Computed values

- orthorhombic Nb₄GaTe₆Se₂ [Imm2], neutral Te_Nb center (next to 3 Nb, 1 Se and 5 Te), 26-atom simulation cell, with respect to the elemental phases: DFT-r2SCAN energy of formation 2.87 eV
- tetragonal MgLa₂Y [P4mm], neutral V_La center (next to 8 La and 4 Mg), supercell of 32 atoms: r2SCAN-L density of states within about 0.4 eV of the Fermi energy 1.289 states/eV per atom
- Sr5O4 [I4/m]: DFT-PBEsol K_0 63 GPa
- SrIrZn2 [R-3m], (11-20) surface, 8.6 Å film: DFT-PBEsol computed energy gap 0.00 eV